{"formula": "Hf3Zr2N4", "sg": "C2/m", "xc": "r2SCAN", "modulus of rigidity [GPa]": 125, "E-modulus [GPa]": 317}
{"formula": "Mg3ZnO3(OH)F", "sg": "P-3m1", "xc": "HSE06+D3", "calculated E_g^dir [eV]": 2.14, "density ρ [g cm⁻³]": 3.98, "energy above the convex hull of competing phases [meV/atom]": 59}
{"formula": "KNaBiS2", "sg": "P-1", "xc": "r²SCAN+rVV10", "modulus of rigidity [GPa]": 8, "E-modulus [GPa]": 22}
{"formula": "CdGa2Al2SiSb6", "sg": "I-42d", "xc": "r²SCAN+rVV10", "E_b (hydrogenic donor) [meV]": 4.5, "donor Bohr radius [Å]": 111.5, "total (electronic + ionic) dielectric constant ε_0 for screening of a point charge": 14.5}
{"formula": "K2ZnZrSe4", "sg": "Cm", "xc": "r²SCAN+rVV10", "formation enthalpy [eV per atom]": -1.38}
{"formula": "Dy4Mg7Ge6", "sg": "C2/m", "case": "(100) surface plane", "xc": "r2SCAN", "surface energy [J/m²]": 0.89}
{"formula": "VIn15P16", "sg": "I-43m", "xc": "r²SCAN+rVV10", "formation enthalpy [eV per atom]": -0.34}
{"formula": "NaCuHgHfO4", "sg": "P-1", "case": "Ni_{Cu} center", "xc": "the study of a defect (r²SCAN, along one configuration coordinate)", "defect electron-phonon coupling strength (Huang-Rhys S)": 31.2}
{"formula": "Hf2ZrTa2Fe2Os5Ir3Al5", "sg": "C2", "case": "(100) surface plane, nonmagnetic calculation", "xc": "r2SCAN", "remark": "may be polar", "surface energy [J/m²]": 3.07}
{"formula": "Zr32O9N27", "sg": "P3m1", "xc": "r2SCAN", "net magnetic moment μ [μ_B/atom]": 0.00}
{"formula": "AgVF6", "sg": "R-3", "xc": "HSE06", "calculated E_g^dir [eV]": 3.02}
{"formula": "Hf2SnN MAX phase", "sg": "P63/mmc", "xc": "r2SCAN", "formation enthalpy [eV per atom]": -1.11}
{"formula": "Rb2MgSiTe2Se2", "sg": "P-421m", "xc": "r²SCAN+rVV10", "calculated E_g [eV]": 2.25}
{"formula": "MgNi8Pt19Ag6Au2", "sg": "P-3m1", "case": "(0001) surface plane, slab: large", "xc": "RPBE", "DFT-RPBE adsorption energy E_ads of O [eV]": 2.48, "OOH adsorption energy (RPBE) [eV]": 4.42, "energy of adsorption of O minus that of OOH using the Hammer–Hansen–Nørskov revised PBE (RPBE) functional [eV]": -1.93}
{"formula": "BiAsO3", "sg": "P21/c", "xc": "HSE06", "net magnetic moment μ [μ_B/atom]": 0.00}
{"formula": "TiNb3S6", "sg": "P63/mcm", "case": "(0001) surface", "xc": "r2SCAN", "hydrogen adsorption energy calculated with the r²SCAN functional [eV]": -0.45}
{"formula": "Ta3Pd5Te2", "sg": "Amm2", "xc": "r2SCAN", "cell volume per atom [A^3/atom]": 19.9}
{"formula": "LiPaO3", "sg": "R-3m", "case": "(0001) surface plane", "xc": "r²SCAN+rVV10", "E_vac − E_VBM [eV]": 5.64}
{"formula": "sodium gallate (NaGaO2)", "sg": "R-3m", "xc": "HSE06", "calculated E_g^dir [eV]": 5.33, "calculated energy gap including spin-orbit interaction [eV]": 5.12}
{"formula": "Han purple (BaCuSi2O6)", "sg": "I4/mmm", "xc": "HSE06", "calculated E_g^dir [eV]": 4.33}
{"formula": "ScZr3C3Br2", "sg": "P2/m", "xc": "r2SCAN", "formation enthalpy [eV per atom]": -1.28}
{"formula": "ZrHS", "sg": "P4/nmm", "xc": "r2SCAN", "formation enthalpy [eV per atom]": -1.17}
{"formula": "BiZnF7", "sg": "Imma", "xc": "r²SCAN+rVV10", "formation enthalpy [eV per atom]": -2.20}
{"formula": "AlCr2N3", "sg": "P-3m1", "case": "compare: mixture", "xc": "PBEsol against the same mixture", "PBEsol decomposition energy ΔE_decomp (compound minus competing-phase mixture) [meV/atom]": 51}